Computed values

Within r2SCAN meta-GGA, ThCr2Si2-type Ir₂Si₂Sm is found to have a net transport spin polarization along the majority-spin direction of 0.00 %, an ωp,min over all directions of 3.84 eV, a largest principal value of the plasma frequency tensor of 5.50 eV, a ρλ of 16.4 10⁻¹⁶ Ω m², a ρ × λ (best axis) of 11.8 10⁻¹⁶ Ω m² and a resistivity × electron MFP, worst axis of 20.4 10⁻¹⁶ Ω m².
Within r²SCAN+rVV10, LaO₉Sb₃ (Cmcm, orthorhombic) is found to have a formation energy of -2.08 eV per atom.
The (331) surface plane of L21 GaHfPd₂ was studied in r2SCAN meta-GGA, where its WF equals 4.44 eV.
Rh₄TaZn₃ (P4/mmm, tetragonal) was studied in r2SCAN meta-GGA, where its average volume per atom equals 13.9 Å3/atom.
Within DFT (PBEsol), ZrNb3C4 (R-3m) is found to have a ρ of 7.61 g cm⁻³, a decomposition energy ΔEd (compound minus competing phases) of 13 meV/atom and a density of states at the Fermi level of 0.34 per eV per atom.
Within the study of a defect in DD-RSH-CAM (with r²SCAN+rVV10's lattice and size correction), a hydrogen interstitial (Hᵢ) in Ag₃Ga₂InSe₆ (I4̄, tetragonal) is found to have a DD-RSH-CAM acceptor transition level of the defect relative to the valence band maximum of 1.62 eV, a distance of the deepest charge transition level from the closer band edge, calculated with DD-RSH-CAM of 0.15 eV, a Hi donor transition level below the CBM, calculated with DD-RSH-CAM of 0.15 eV and an E_f(H_i⁺) at the VBM (DD-RSH-CAM, relative to H₂ gas) of 0.49 eV.
Within HSE06, as a correction to r²SCAN+rVV10, the (001) surface plane of ordered RuSe₀.₅S₁.₅ (P2₁, monoclinic) is found to have a HSE06 E_vac − E_VBM at the most stable surface of 5.78 eV and an electron affinity χ calculated with HSE06 of 4.32 eV.
FeMn₇ (Fm3̄m, cubic) was studied in r2SCAN meta-GGA, where its magnetization M equals 1.37 μ_B/atom.
The (112) surface plane of CoNiSi₄ (P4/mmm, tetragonal) (spin polarisation off) was studied in r2SCAN meta-GGA, where its WF equals 5.04 eV.
Within r2SCAN meta-GGA, the (32-51) surface of Pd12PtCu6 (R-3) is found to have a WF of 5.12 eV.
Within r²SCAN+rVV10, Al3O3N (R-3m) is found to have a formation energy of -2.83 eV per atom.
Within r2SCAN meta-GGA, the (010) surface of Sr3Pt2Ga (Cmcm) is found to have a WF of 2.18 eV.
Within r²SCAN+rVV10, La₂Ni₂Zn (Immm, orthorhombic) is found to have a K0 of 78 GPa.
Within r2SCAN meta-GGA, a cobalt interstitial (Coᵢ) in L10 CoPt is found to have a volume occupied by a single inserted Co atom of 17.3 Å³ and a difference in total cell magnetic moment (with minus without one interstitial Co atom) of 2.99 μ_B.
The (111̄) surface plane of Cu₂HgS₂SnTe₂ (C2, monoclinic) was studied in r²SCAN+rVV10, where its surface energy equals 0.49 J m-2.
Cd₃Cu₈MoSe₈Sn₄Te₈ (Cm, monoclinic) was studied in r²SCAN+rVV10, where its formation energy equals -0.25 eV per atom.